Calculated properties

| compound | symmetry | case | method | remark | result | experiment |
|---|---|---|---|---|---|---|
| Hf<sub>2</sub>LaRbO<sub>6</sub> | No. 123 | - | PBE | doubtful | hole mass (harmonic mean over directions) 1.524 m_e | - |
| pyrochlore Zr<sub>2</sub>Y<sub>2</sub>O<sub>7</sub> | - | under biaxial strain of -2.4% in the (001) plane, other dimensions fixed | PBEsol | doubtful | hole mass (harmonic mean over directions) 0.816 m_e | - |
| In2GaAlAs4 | Pmm2 | -2.4% biaxial strain in the (100) plane, other dimensions held | PBE+D4 | - | hole mass (harmonic mean over directions) 0.094 m_e; energy relative to the unstrained cell 14.57 meV/atom; mean in-plane stress, positive in tension -3.982 GPa | - |
| In4GaP4As | Imm2 | - | SCAN | - | hole mass (harmonic mean over directions) 0.148 m_e | - |
| Ge<sub>4</sub>SSe<sub>3</sub> | No. 6 | (001) biaxial strain, ε = +3.6% | rSCAN | - | hole mass (harmonic mean over directions) 0.623 m_e | - |
| Y<sub>4</sub>PbSrO<sub>8</sub> | No. 38 | - | r2SCAN | - | hole mass (harmonic mean over directions) 1.897 m_e | - |
| B<sub>3</sub>V<sub>3</sub>N<sub>8</sub> | No. 6 | - | PBE | doubtful | hole mass (harmonic mean over directions) 1.111 m_e | - |
| 15R-ZnS | - | - | BLYP | - | hole mass (harmonic mean over directions) 0.388 m_e | ZnS (phase not stated): hole mass = 0.58 m_e |
| FeBi<sub>2</sub>AlO<sub>6</sub> | No. 146 | - | PBE | doubtful | hole mass (harmonic mean over directions) 4.685 m_e | - |
| MgAl2HfO6 | R32 | - | SCAN | - | hole mass (harmonic mean over directions) 0.828 m_e | - |
| ZnMg<sub>5</sub>S<sub>6</sub> | No. 12 | - | WC | doubtful | hole mass (harmonic mean over directions) 0.743 m_e | - |
| Pb<sub>2</sub>RbCsBr<sub>6</sub> | No. 123 | - | r2SCAN | - | hole mass (harmonic mean over directions) 0.163 m_e | - |
| GeO<sub>2</sub> | No. 20 | (001) biaxial strain, ε = -1% | PBEsol | doubtful | hole mass (harmonic mean over directions) 4.275 m_e | - |
| Cd2SeTe | P3m1 | +1.5% biaxial strain in the (0001) plane | PBEsol | doubtful: the gap is so narrow that the bands may be inverted | hole mass (harmonic mean over directions) 0.112 m_e | - |
| GaAl2N3 | P3m1 | +1.5% shear strain between [11-20] and [1-100] | PBE | - | hole mass (harmonic mean over directions) 0.612 m_e; energy relative to the unstrained cell 1.031 meV/atom; shear stress 1.922 GPa | - |
| RbNa3O2 | P-3m1 | on the lattice of RbAg3O2 | LDA | doubtful: the gap is so narrow that the bands may be inverted | hole mass (harmonic mean over directions) 0.687 m_e | - |
| GeSc2Sb2Te7 | P3m1 | - | LDA | doubtful: the gap is so narrow that the bands may be inverted | hole mass (harmonic mean over directions) 0.189 m_e | - |
| Al<sub>4</sub>YN<sub>5</sub> | No. 139 | - | r2SCAN | - | hole mass (harmonic mean over directions) 0.325 m_e | - |
| ZrHfO<sub>4</sub> | No. 59 | (001) biaxial strain, ε = +2% | vdW-DF-cx | doubtful | hole mass (harmonic mean over directions) 1.374 m_e | - |
| SnCSi<sub>2</sub>O<sub>8</sub> | No. 5 | P = 2 GPa | LDA | - | hole mass (harmonic mean over directions) 2.899 m_e | - |
| CdI2-type HfS<sub>2</sub> | - | under biaxial strain of +3% in the (0001) plane, other dimensions fixed | r2SCAN | - | hole mass (harmonic mean over directions) 0.760 m_e | - |
| In<sub>4</sub>CdMgS<sub>8</sub> | No. 216 | in the MgCdIn<sub>4</sub>Se<sub>8</sub> lattice | PBE | doubtful | hole mass (harmonic mean over directions) 1.339 m_e | - |
| SrCrO4 | I41/amd | - | LAK | doubtful | hole mass (harmonic mean over directions) 4.899 m_e | - |
| SnTiPb<sub>2</sub>O<sub>6</sub> | No. 25 | - | r2SCAN | doubtful | hole mass (harmonic mean over directions) 0.707 m_e | - |